DFT results

Calculations on Pb3ZrNb2O9 in P4mm with GGA-PBEsol (remark: doubtful: the result may have an error that comes from the set-up or the analysis) yield a mean distance between the Nb site and its first-shell neighbors of 2.018 Å.